First-principles data

## NaMn2O4 [C2/m]
DFT-PBE results
heat of formation: -1.7 eV/atom

## Li2AuAs [Cmcm]
DFT-HSE06 results
theoretical bandgap: 0.0 eV

## potassium magnesium nickel fluoride (KMgNiF<sub>6</sub>) [P4<sub>2</sub>/mmc, #131]
r²SCAN+U results
theoretical minimum direct energy gap: 1.56 eV

## CrVO3 [R-3], double counting: following, kelvin: 600
PBEsol+DMFT at 600 K, paramagnetic results
E<sub>g</sub> (DMFT, paramagnetic): 0.7 eV
max. long-lived local moment m<sub>z</sub> (DMFT, PM phase): 2.9 μB

## Cd<sub>3</sub>Sb<sub>5</sub>O<sub>14</sub> [R-3m, #166]
DFT-r2SCAN results
mass density: 6.85 g/cc
ΔE vs. competing phases: 71 meV/atom
cohesive energy E<sub>c</sub>: 3.99 eV/atom
D(E<sub>F</sub>): 0.08 per eV per atom

## YUO4 [I41/amd]
DFT-r2SCAN results
largest local moment: 0.95 μB
spontaneous magnetization: 0.15 T
ferromagnetic stabilization energy relative to the lowest competing magnetic order: 4 meV per magnetic atom

## ordered PSe<sub>0.5</sub>S<sub>0.5</sub> [Cc, #9]
r²SCAN+D4 results
mean atomic volume: 29 A^3/atom

## BaSmBi intermetallic [I4/mmm, #139]
DFT-r2SCAN results
mean atomic volume: 39 A^3/atom